Cd2Hg2SSe3 (P3m1, trigonal) by HISS => calculated smallest direct gap 0.917 eV
Ba8Sr6Ir (R-3, rhombohedral), La at the Ba position (La(Ba)) (12-fold site), substituted fraction x = 1/16 by AM05 (remark: doubtful: it includes the strain energy of another functional's geometry) => substitution energy 0.9 eV
MgScAu2 (Fm-3m, cubic), neutral Mg vacancy (V(Mg)), vs. pure elements, 64 atoms/cell by GGA-PBEsol (remark: doubtful) => formation energy 2.1 eV
SrPdAgSi2 (I-4m2, tetragonal), (100)-oriented surface, film thickness 6.5 Å by vdW-DF3-opt2 => density of states within about 0.2 eV of the Fermi level 0.635 states/eV per atom
Hf4MoPd3 (P4/mmm, tetragonal), (110)-oriented surface, film thickness 11.5 Å by GGA-PBEsol => density of states within about 0.2 eV of the Fermi level 0.974 states/eV per atom
WMoS3Se (Pmc21, orthorhombic), Sb at the S position (Sb(S)) (site 3 of 3), substituted fraction x = 1/12 by HISS => calculated widest gap near the Fermi level 0.882 eV, calculated gap between filled and empty levels 0.188 eV, net spin moment of the cell 1 μB, largest spin moment on one atom 0.235 μB
Ti3SiO (Cmcm), (110) surface, 11.9 Å film by BEEF-vdW (remark: doubtful: it includes the strain energy of another functional's geometry) => surface energy 2.1 J/m²
Y3IrRhPtZn3 (P3, trigonal), Pd at the Rh position (Pd(Rh)), substituted fraction x = 1/6 by r²SCAN => lattice constant a 7.179 Å, lattice constant c 3.852 Å, mean distance from the doped site to its 9 nearest neighbours 2.741 Å, change in volume per atom 0.153 %
Sr4CaO5 (I4/m, tetragonal), (110)-oriented surface, film thickness 22.6 Å by vdW-DF => electron affinity 0.3 eV
BaSr (P-3m1) by r²SCAN+SOC => volume 61 Å³ per atom
RbCrVCl6 (P312, trigonal), (11-20)-oriented surface, film thickness 9.3 Å by r²SCAN => net magnetic moment 0.7 μB per atom
Ga3Al3B2P8 (R3m), Se substituting for P (site 1 of 8), 1 in 24 by GGA-PBEsol (remark: doubtful: the k-mesh, or the interpolation on it, may be too coarse) => net spin moment of the cell 0.250 μB, largest spin moment on one atom 0.035 μB
CsLaIn2I6 (R3, rhombohedral) by GGA-PBEsol => bulk modulus 10 GPa
CaPdSeO6 (P312, trigonal), neutral O vacancy (V(O)), 27-atom supercell by r²SCAN+D3(BJ) => calculated widest gap near the Fermi level 0.995 eV, calculated gap between filled and empty levels 0.995 eV
Co6HfZr2Si6 (Fmmm) by SevenNet-0 (machine-learned potential) => bulk modulus 174 GPa
SnPtSe4 (P-3m1, trigonal), neutral antisite Sn on the Se sublattice (Sn(Se)) (site 1 of 4), vs. pure elements, 48 atoms/cell by SevenNet-0+D3(BJ) (machine-learned potential) => formation energy -0.6 eV